FrInS2 in C2/c / PET-MAD-S 1.6+D3(BJ) (machine-learned potential) / Voigt–Reuss–Hill shear modulus: 4.61 GPa / modulus of elasticity (Hill average): 12.68 GPa / Poisson's ratio (Hill): 0.374 / aggregate compressional wave velocity V_P: 2.196 km/s / transverse elastic wave velocity in the polycrystal: 0.985 km/s / Debye characteristic temperature from elastic data: 101.0 K